First-principles data

[RPBE ΔSCF on r2SCAN+rVV10 geometries] gaseous iodine pentafluoride (IF5), F atom (bonded to I; F-I 1.83 Å), molecule in vacuo: binding energy Eb of the fluorine 1s level with respect to the vacuum level on a scale anchored to one measured peak = 693.60 eV, F 1s core-electron binding energy shift (ΔCEBE) relative to F bound to H in an isolated HF molecule = -0.71 eV
[PBEsol ΔSCF on r2SCAN+rVV10 geometries] clean (100) surface of silicon with p(2×2) ordering of buckled dimers, F atom (bonded to Si of the surface) of reacted BF3 (split into BF2 (on Si) and F (on Si)), at a coverage of 0.85/nm² (remark: its lab check passed, but had no case like this; other products may be lower): F 1s XPS binding energy referred to the vacuum level of the surface before adsorption and calibrated to a single measured peak = 690.53 eV
[PBEsol ΔSCF on r2SCAN+rVV10 geometries] bare, unpassivated (10-10) AlN, F atom (bonded to W; F-W 1.87 Å) of intact adsorbed WF6, at a coverage of 1.08/nm² (remark: its lab check passed, but had no case like this; partly dissociated, with a bond stretched by over 18%; at best metastable, as a reacted form is lower; less sure, as electrons probably drifted into a level that the hole pulls down): F 1s XPS binding energy referred to the vacuum level of the surface before adsorption and calibrated to a single measured peak = 689.95 eV
[HSE06 ΔSCF on r2SCAN+rVV10 geometries] hydroxylated α-cristobalite SiO2(101) (single silanols, 4.9 OH/nm²), F atom (bonded to Si; accepting an H bond from O; one of 2 alike) of intact adsorbed SiF2, at a coverage of 0.61/nm² (remark: its lab check passed, but had no case like this; at best metastable, as a reacted form is lower): F 1s XPS binding energy referred to the vacuum level of the surface before adsorption and calibrated to a single measured peak = 691.66 eV
[r2SCAN ΔSCF on r2SCAN+rVV10 geometries] (0001) face of beta-Si3N4 bearing 6.0 NH2 and 6.0 NH species per square nanometre, F atom (in F5Mo; bonded to Mo; F-Mo 1.90 Å; one of 4 alike) of the adsorbed product of the step N-H* + MoF6 → N-MoF5* + HF, at a coverage of 0.67/nm² (remark: its lab check passed, but had no case like this; the product may have lower forms): F 1s XPS binding energy referred to the vacuum level of the surface before adsorption and calibrated to a single measured peak = 687.89 eV
[r2SCAN ΔSCF on r2SCAN+rVV10 geometries] hydroxylated (-111) face of monoclinic-phase HfO2 bearing 2.3 terminal and 2.3 bridging OH groups per square nanometer, F atom (bonded to C; one of 2 alike) of intact adsorbed CHF3, at a coverage of 0.76/nm² (remark: its lab check passed, but had no case like this): F 1s XPS binding energy referred to the vacuum level of the surface before adsorption and calibrated to a single measured peak = 693.72 eV
[r2SCAN ΔSCF on r2SCAN+rVV10 geometries] bare, unpassivated (110) NiAl, F atom (bonded to 2 Al of the surface) of reacted WF6 (split into F5W (on Al and Ni) and F (on Al)), at a coverage of 1.08/nm² (remark: its lab check passed, but had no case like this; other products may be lower): F 1s core-electron binding energy (CEBE) from EF on a scale anchored to one measured line = 684.91 eV
[PBEsol ΔSCF on r2SCAN+rVV10 geometries] bare, unpassivated (110) RuAl, F atom (bonded to Al and Ru of the surface) of reacted SiF4 (split into F3Si (on Ru) and F (on Al and Ru)), at a coverage of 1.00/nm² (remark: its lab check passed, but had no case like this; other products may be lower): F 1s core-electron binding energy (CEBE) from EF on a scale anchored to one measured line = 684.30 eV
[r2SCAN ΔSCF on r2SCAN+rVV10 geometries] bare Ir(111), F atom (bonded to C; one of 6 alike) of intact adsorbed hexafluorobutadiene, coverage 0.98 per nm² (remark: its lab check passed, but had no case like this): F 1s core-electron binding energy (CEBE) from EF on a scale anchored to one measured line = 685.17 eV
[r2SCAN ΔSCF on HSE06 geometries] nitrided SiO2/Si(001), added F atom (bonded to 1 Si at 1.60 Å; 0.1 Å into the amorphous SiO2 from the interface) at a Si dangling bond (backed by three Si) with added F (charge 0; 0.6 Å into the Si from the interface) in a stack (remark: atoms' shifts narrowly missed their lab check; one small model of the interface): F 1s peak position in binding energy (zero at the Si VBM, one-point experimental calibration) = 685.27 eV
[PBEsol ΔSCF on r2SCAN+rVV10 geometries] bare Rh(111), F atom (bonded to 3 Rh of the surface) of reacted SF6 (split into F3S (on Rh) and 3 × F (on Rh)), coverage 1.01 per nm² (remark: its lab check passed, but had no case like this; other products may be lower): F 1s core-electron binding energy (CEBE) from EF on a scale anchored to one measured line = 682.84 eV
[r2SCAN ΔSCF on r2SCAN+rVV10 geometries] clean Si-Co-Si trilayer-terminated CoSi2(111), F atom (bonded to C; one of 3 alike) of intact adsorbed CF3, at a coverage of 0.91/nm² (remark: its lab check passed, but had no case like this; at best metastable, as a reacted form is lower): F 1s core-electron binding energy (CEBE) from EF on a scale anchored to one measured line = 686.28 eV
[HSE06 ΔSCF on r2SCAN+rVV10 geometries] fluorinated MgO(111), with 13.1 bridging F per nm², surface F atom (bonded to 3 Mg; level with the surface's top heavy atom; one of 12 alike) (remark: its lab check passed, but had no case like this): binding energy Eb of the fluorine 1s level with respect to the vacuum level on a scale anchored to one measured peak = 692.09 eV
[HSE06 ΔSCF on r2SCAN+rVV10 geometries] hydroxylated anatase TiO2(001), with 4.7 terminal OH per nm², F atom (in F5Mo; bonded to Mo; one of 3 alike) of reacted MoF6 (split into F5MoO (with O from the slab, on Ti) and F (on Ti)), coverage 0.78 per nm² (remark: its lab check passed, but had no case like this; the real surface's full reconstruction is left out; other products may be lower; less sure, as electrons probably drifted into a level that the hole pulls down): F 1s XPS binding energy referred to the vacuum level of the surface before adsorption and calibrated to a single measured peak = 691.57 eV
[RPBE ΔSCF on r2SCAN+rVV10 geometries] TiN(111) covered by 2/3 ML O + 1/3 ML OH, both on the N sites that continue the bulk lattice, F atom (bonded to Ti of the surface; one of 2 alike) of reacted XeF2 (split into Xe (with no bond to the surface) and 2 × F (on Ti)), at a coverage of 1.08/nm² (remark: its lab check passed, but had no case like this; an idealized termination; other products may be lower): F 1s core-electron binding energy (CEBE) from EF on a scale anchored to one measured line = 684.64 eV
[PBEsol ΔSCF on r2SCAN+rVV10 geometries] OH-terminated amorphous Al2O3 (7.2 OH nm⁻²), F atom (bonded to Mo, and to Al of the surface) of intact adsorbed MoF6, at a coverage of 0.90/nm² (remark: its lab check passed, but had no case like this; one small patch, and a learned potential made the glass; the surface is metastable, as it has a lower form; includes a rearrangement of the slab; at best metastable, as a reacted form is lower; a bond of the surface opens): F 1s XPS binding energy referred to the vacuum level of the surface before adsorption and calibrated to a single measured peak = 690.34 eV
[r2SCAN ΔSCF on r2SCAN+rVV10 geometries] clean C54-TiSi2(001) slab, F atom (in F4Mo; bonded to Mo, and to Ti of the surface; one of 2 alike) of reacted MoF6 (split into F4Mo (on Si and Ti) and 2 × F (on Ti)), at a coverage of 0.64/nm² (remark: its lab check passed, but had no case like this; the thin slab distorts; the surface is metastable, as it has a lower form; other products may be lower): F 1s core-electron binding energy (CEBE) from EF on a scale anchored to one measured line = 684.86 eV
[r2SCAN ΔSCF on HSE06 geometries] a-HfO2/a-InGaZnO4 stack, added F atom (bonded to 1 Zn at 2.00 Å, 1 Ga at 2.13 Å and 1 Hf at 2.30 Å; 0.8 Å into the amorphous InGaZnO4 from the interface) at an O vacancy with added F (charge +1; 0.8 Å into the amorphous InGaZnO4 from the interface) in a stack (remark: atoms' shifts narrowly missed their lab check; one small model of the interface; includes a wider rearrangement of the stack; atoms move off their sites): F 1s photoelectron binding energy Eb (from the a-InGaZnO4 valence-band top, scale anchored to one experimental line) = 683.31 eV
[RPBE ΔSCF on r2SCAN+rVV10 geometries] O-covered Mo(110) (0.50 ML, threefold sites, 2×1), F atom (bonded to 3 Mo of the surface; one of 2 alike) of reacted MoF6 (split into F4Mo (on Mo and O) and 2 × F (on Mo)), at a coverage of 0.89/nm² (remark: its lab check passed, but had no case like this; other products may be lower): F 1s core-electron binding energy (CEBE) from EF on a scale anchored to one measured line = 684.51 eV
[RPBE ΔSCF on r2SCAN+rVV10 geometries] pristine copper (111) substrate, F atom (bonded to Ge, and to Cu of the surface; F-Ge 1.82 Å, F-surface Cu 2.11 Å) of intact adsorbed GeF4, at a coverage of 1.14/nm² (remark: its lab check passed, but had no case like this; at best metastable, as a reacted form is lower): F 1s core-electron binding energy (CEBE) from EF on a scale anchored to one measured line = 683.82 eV
[PBEsol ΔSCF on r2SCAN+rVV10 geometries] clean (100) surface of germanium with p(2×2) ordering of buckled dimers, F atom (bonded to Ge of the surface) of reacted NF3 (split into F2N (on Ge) and F (on Ge)), at a coverage of 0.78/nm² (remark: other products may be lower): F 1s XPS binding energy referred to the vacuum level of the surface before adsorption and calibrated to a single measured peak = 688.88 eV
[HSE06 ΔSCF] a-Al2O3/a-In3GaZn2O8 stack, added F atom (bonded to 1 In at 2.11 Å; 2.6 Å into the amorphous In3GaZn2O8 from the interface) at an O vacancy with added F (charge +1; 2.6 Å into the amorphous In3GaZn2O8 from the interface) in a stack (remark: atoms' shifts narrowly missed their lab check; one small model of the interface): F 1s photoelectron binding energy Eb (from the a-In3GaZn2O8 valence-band top, scale anchored to one experimental line) = 683.35 eV
[RPBE ΔSCF on r2SCAN+rVV10 geometries] Ru(0001), with a quarter layer of O in hcp hollows (2×2), F atom (bonded to Ru of the surface; one of 3 alike) of reacted ClF3 (split into Cl (on Ru) and 3 × F (on Ru)), coverage 0.99 per nm² (remark: its lab check passed, but had no case like this; other products may be lower): F 1s core-electron binding energy (CEBE) from EF on a scale anchored to one measured line = 682.08 eV
[r2SCAN ΔSCF on r2SCAN+rVV10 geometries] hydroxylated wurtzite ZnO(0001), with 5.6 bridging OH per nm², F atom (in F5W; bonded to W; one of 4 alike) of the adsorbed product of the step O-H* + WF6 → O-WF5* + HF, coverage 0.92 per nm² (remark: its lab check passed, but had no case like this; the slab has an unscreened polarization field; the slab's own field lowers the top's lines by roughly 0.2 eV against the substrate's; the product may have lower forms; less sure, as electrons probably drifted into a level that the hole pulls down): F 1s XPS binding energy referred to the vacuum level of the surface before adsorption and calibrated to a single measured peak = 687.31 eV
[r2SCAN ΔSCF] a-HfO2/a-SiO2 between TiN(001) electrodes with 1.7 extra O atoms per nm², added F atom (bonded to 1 Ti at 1.98 Å and 1 Hf at 2.14 Å with an angle of 103°; 1.8 Å into the amorphous HfO2 from the electrode's outer plane) at interstitial F (1.8 Å into the amorphous HfO2 from the electrode's outer plane) in a stack (remark: atoms' shifts narrowly missed their lab check; one small model of the interface; includes a wider rearrangement of the stack; the oxide's binding energies are probably too high): BE(F 1s) from the Fermi level after calibration against a single measured line = 684.97 eV
[r2SCAN ΔSCF] a-SiO2 between two Ru(0001) contacts (1.1 extra O/nm²), added F atom (bonded to 1 Si at 1.61 Å and 1 Ru at 2.42 Å with an angle of 113°; 2.4 Å into the amorphous SiO2 from the electrode's outer plane) at F on O's site (2.4 Å into the amorphous SiO2 from the electrode's outer plane) in a stack (remark: atoms' shifts narrowly missed their lab check; one small model of the interface; the oxide's binding energies are probably too high): BE(F 1s) from the Fermi level after calibration against a single measured line = 686.36 eV
[PBEsol ΔSCF on r2SCAN geometries] monoclinic HfO2(010) between TiN(001) electrodes, added F atom (bonded to 2 Hf at 2.06 to 2.26 Å and 1 Ti at 2.16 Å; 2.0 Å into the monoclinic HfO2(010) from the electrode's outer plane) at interstitial F (2.0 Å into the monoclinic HfO2(010) from the electrode's outer plane) in a stack (remark: atoms' shifts narrowly missed their lab check; one small model of the interface; the stack has a lower, rebuilt form; includes a wider rearrangement of the stack; atoms move off their sites; the oxide's binding energies are probably too high): BE(F 1s) from the Fermi level after calibration against a single measured line = 686.81 eV
[PBEsol ΔSCF on r2SCAN+rVV10 geometries] clean (-111)-oriented monoclinic ZrO2 surface, F atom (bonded to 2 Zr of the surface) of reacted XeF2 (split into Xe (on Zr) and 2 × F (on Zr)), at a coverage of 0.75/nm² (remark: its lab check passed, but had no case like this; other products may be lower): F 1s XPS binding energy referred to the vacuum level of the surface before adsorption and calibrated to a single measured peak = 689.89 eV
[RPBE ΔSCF on r2SCAN+rVV10 geometries] gaseous silicon difluoride (SiF2), F atom (bonded to Si; one of 2 alike), molecule in vacuo: binding energy Eb of the fluorine 1s level with respect to the vacuum level on a scale anchored to one measured peak = 693.05 eV, F 1s core-electron binding energy shift (ΔCEBE) relative to F bound to H in an isolated HF molecule = -1.26 eV
[r2SCAN ΔSCF on r2SCAN+rVV10 geometries] pristine tungsten (110) substrate, F atom (bonded to 3 W of the surface) of reacted MoF6 (split into F4Mo (on W) and 2 × F (on W)), at a coverage of 0.88/nm² (remark: its lab check passed, but had no case like this; other products may be lower): F 1s core-electron binding energy (CEBE) from EF on a scale anchored to one measured line = 684.80 eV